| crystal | system | method | remark | infrared intensity I⊥ (per cell, field perpendicular to the surface plane) [km/mol] |
|---|---|---|---|---|
| OH-terminated α-cristobalite SiO2(101) with 4.9 single Si-OH groups per nm² | band of the bend of OH bonded to Si (mixed with the rock of CH3 bonded to C; the higher in wavenumber of 2 such; one mode per cell) at the reacting site after the step O-HfCl3* + tBuOH → O-HfCl2(OtBu)* + HCl (earlier: HfCl4 binds at O-H and loses Cl as HCl), simulation cell of 1.6 nm² | r²SCAN+rVV10 | not checked against measurements; the product may have lower forms | 9.6 |